{"formula": "tetragonal VGe2 (vanadium digermanide)", "sg": "No. 139", "xc": "HSE06", "calculated energy band gap [eV]": 0.00}
{"formula": "AlB2", "sg": "P6/mmm", "xc": "N12-SX", "calculated energy band gap [eV]": 0.00}
{"formula": "MnSeTe", "case": "sheet, two layers, parallel, Se over Mn", "xc": "HSE06", "calculated energy band gap [eV]": 0.00}
{"formula": "tetragonal NbTiWCo intermetallic", "sg": "No. 99", "xc": "r²SCAN", "calculated energy band gap [eV]": 0.00}
{"formula": "B2 HfRu", "sg": "No. 221", "xc": "LDA", "calculated energy band gap [eV]": 0.00}
{"formula": "Cs2Zn2AsP", "sg": "P-3m1", "case": "2 + 2 superlattice", "xc": "r2SCANh", "calculated energy band gap [eV]": 1.08}
{"formula": "B19 WIr", "xc": "PBEsol", "calculated energy band gap [eV]": 0.00}
{"formula": "monoclinic AgInSeS", "sg": "No. 6", "case": "1 + 1 superlattice", "xc": "HSE06", "calculated energy band gap [eV]": 0.00}
{"formula": "trigonal Zr2PdAuGa2 intermetallic", "sg": "No. 164", "case": "2 + 2 superlattice", "xc": "r²SCAN", "calculated energy band gap [eV]": 0.00}
{"formula": "Cu3Au-type VIr3", "xc": "HSE06", "calculated energy band gap [eV]": 0.00}
{"formula": "Ba2CaMgPb2", "sg": "P21/c", "case": "2 + 2 superlattice", "xc": "HSE06", "calculated energy band gap [eV]": 0.33}
{"formula": "orthorhombic Ba2Zn4Si3Ge", "sg": "No. 38", "xc": "HSE06", "calculated energy band gap [eV]": 0.00}
{"formula": "ZnSnO3 (zinc metastannate)", "case": "two-dimensional (2D) nanosheet, two layers, parallel, O over a deeper O", "xc": "r2SCAN+D3(BJ)", "calculated energy band gap [eV]": 0.00}
{"formula": "orthorhombic AgBi intermetallic", "sg": "No. 51", "xc": "BLYP", "calculated energy band gap [eV]": 0.00, "observed": "AgBi (phase not stated): band gap = 0 eV (a metal, no gap)"}
{"formula": "monoclinic BaSrMg2O8 (barium strontium magnesium oxide)", "sg": "No. 5", "case": "1 + 1 superlattice", "xc": "HSE06", "remark": "doubtful: two programs disagree under PBEsol", "calculated energy band gap [eV]": 4.13}
{"formula": "orthorhombic Au2Al intermetallic", "sg": "No. 62", "xc": "r²SCAN", "calculated energy band gap [eV]": 0.00, "observed": "Au2Al (phase not stated): band gap = 0 eV (metallic, no gap)"}
{"formula": "tetragonal SmMnGa intermetallic", "sg": "No. 129", "xc": "MVS", "calculated energy band gap [eV]": 0.00}
{"formula": "LaNiSiN", "sg": "P4/nmm", "xc": "LDA", "calculated energy band gap [eV]": 0.00}
{"formula": "monoclinic Cs2Au2TeSe", "sg": "No. 12", "case": "2 + 2 superlattice", "xc": "PBEsol", "calculated energy band gap [eV]": 1.63}
{"formula": "orthorhombic NbPd3 intermetallic", "sg": "No. 59", "xc": "HSE06", "calculated energy band gap [eV]": 0.00}
{"formula": "triclinic Rb2TeSeS4", "sg": "No. 1", "xc": "evGW@r2SCAN", "calculated energy band gap [eV]": 2.70}
{"formula": "hexagonal Cr3Sn intermetallic", "sg": "No. 194", "xc": "PBEsol+DMFT", "calculated energy band gap [eV]": 0.00}
{"formula": "orthorhombic Ag2Ga intermetallic", "sg": "No. 63", "xc": "HSEsol", "calculated energy band gap [eV]": 0.00}
{"formula": "anti-Ruddlesden–Popper Ca4As2O", "xc": "HSE06", "calculated energy band gap [eV]": 1.96}
{"formula": "CoNi3Se2S2", "sg": "Cmm2", "case": "1 + 1 superlattice", "xc": "HSE06", "remark": "doubtful", "calculated energy band gap [eV]": 0.00}
{"formula": "In2SeS", "sg": "P4/mmm", "case": "3 + 3 superlattice", "xc": "PBEsol", "calculated energy band gap [eV]": 0.00}
{"formula": "tetragonal RbKBa2P2 (rubidium potassium barium phosphide)", "sg": "No. 115", "case": "1 + 1 superlattice", "xc": "HSE06", "calculated energy band gap [eV]": 1.61}
{"formula": "orthorhombic Ni2N (dinickel nitride)", "sg": "No. 58", "xc": "MGGAC", "calculated energy band gap [eV]": 0.00}
{"formula": "tetragonal Ba4PbP (barium lead phosphide)", "sg": "No. 123", "xc": "HSEsol", "calculated energy band gap [eV]": 0.00}
{"formula": "tetragonal PbSeS", "sg": "No. 127", "case": "1 + 1 superlattice", "xc": "rev-vdW-DF2", "calculated energy band gap [eV]": 0.00}
{"formula": "trigonal CdZn2BiSb (cadmium zinc bismuth antimonide)", "sg": "No. 156", "case": "3 + 3 superlattice", "xc": "LDA", "calculated energy band gap [eV]": 0.00}
{"formula": "tetragonal ScHfN2 (scandium hafnium nitride)", "sg": "No. 123", "xc": "PBEsol", "calculated energy band gap [eV]": 0.00}